Calculated properties

formula  symmetry  theory  remark  result  expt.
Rb₃BO₃ (rubidium orthoborate)  R-3c  HSE06  -  theoretical least direct gap 3.23 eV; theoretical band gap with spin-orbit coupling 3.23 eV  -
Au2SiTe3  Cmc21  HSE06  -  theoretical least direct gap 2.24 eV; theoretical band gap with spin-orbit coupling 1.93 eV; density 6.16 g/cm³; energy above competing phases 52 meV/atom  -
ScAuMgO₃  R3m  HSEsol  -  theoretical least direct gap 3.08 eV; theoretical band gap with spin-orbit coupling 2.82 eV; density 6.79 g/cm³; energy above competing phases 43 meV/atom  -
In₄Se₃S  P6₃mc  HSE06  -  theoretical least direct gap 1.28 eV  -
Ge₄Se₇F₂  C2  HSE06  -  theoretical least direct gap 2.33 eV  -
IrSnI₅  P2₁  HSE06  -  theoretical least direct gap 2.49 eV  -
CaSe (calcium monoselenide)  R-3m  HSE06  -  theoretical least direct gap 3.87 eV; theoretical band gap with spin-orbit coupling 2.97 eV  CaSe (NaCl structure, Fm-3m): band gap 3.85 eV (2 K, indirect, X-Gamma); CaSe (NaCl type, Fm-3m): smallest direct gap 4.9 eV (single crystal, 2 K, direct gap at X point)
CaBaGeO₄  Pnma  HSE06  -  theoretical least direct gap 5.54 eV; theoretical band gap with spin-orbit coupling 5.53 eV  -
Sn₂CdHgLi₄S₈  P1  HSE06  -  theoretical least direct gap 2.99 eV; theoretical band gap with spin-orbit coupling 2.98 eV  -
GaZnLuO₄  P4₁22  HSE06  -  theoretical least direct gap 4.35 eV; density 7.49 g/cm³; energy above competing phases 102 meV/atom  -
Ga₂Be₃Si₆O₁₈  P6/mcc  HSE06  -  theoretical least direct gap 6.76 eV  -
Gd4Si3O12  R3  HSE06  -  theoretical least direct gap 6.55 eV; density 6.10 g/cm³; energy above competing phases 52 meV/atom  Gd4Si3O12 (hexagonal, P63/m): density 6.29 g/cm³
CdHgMg₂S₄  I-42m  HSE06  -  theoretical least direct gap 2.59 eV; density 4.21 g/cm³; energy above competing phases 14 meV/atom  -
CuDyO₂  R-3m  HSE06  4f levels left out  theoretical least direct gap 4.01 eV  -
Ag2S  P212121  r²SCANh  -  theoretical least direct gap 1.02 eV; density 6.86 g/cm³; energy above competing phases 15 meV/atom  Ag2S (P21/c): band gap 1.03 eV; Ag2S (beta): density 7.32 g/cm³ (298 K)
MgAgAsS₃  P2₁3  HSE06  -  theoretical least direct gap 3.07 eV  -
WSc₂SrBa₂O₉  P-3m1  HSE06  -  theoretical least direct gap 3.91 eV; density 6.31 g/cm³; energy above competing phases 0 meV/atom  -
HfLi₈O₆  R-3  HSE06  -  theoretical least direct gap 7.42 eV  -
FeBaN₂  Cmce  HSE06  -  theoretical least direct gap 1.75 eV  -
Mg₂BaO₃  Immm  HSE06  -  theoretical least direct gap 4.93 eV  -
CdInO(BO3)  Pnma  HSE06  -  theoretical least direct gap 3.48 eV; theoretical band gap with spin-orbit coupling 3.48 eV  -
Mg2GeO4  Pnma  HSE06  -  theoretical least direct gap 5.50 eV; theoretical band gap with spin-orbit coupling 5.50 eV; density 4.03 g/cm³; energy above competing phases 12 meV/atom  density 4.04 g/cm³ (olivine); Mg2GeO4 (spinel, Fd-3m): optical gap 5.1 eV (film, spectroscopic ellipsometry)
Sn₂Sc₂Mg₂O₉  P-3c1  HSE06  -  theoretical least direct gap 4.81 eV; density 5.03 g/cm³; energy above competing phases 50 meV/atom  -
ScGdRb₂O₄  Pbcn  HSE06  -  theoretical least direct gap 5.12 eV; theoretical band gap with spin-orbit coupling 5.09 eV  -